DFT results

Ti5Al2C3 MAX phase by DFT-PBE → electronic density of states near the Fermi level (within about 0.2 eV) 0.331 states/eV per atom
NbW (Cmmm), +0.75% uniaxial strain along [010] by DFT-PBEsol → longest center-to-vertex distance in the W coordination polyhedron 2.781 Å, average strain perpendicular to the loading direction -0.269 %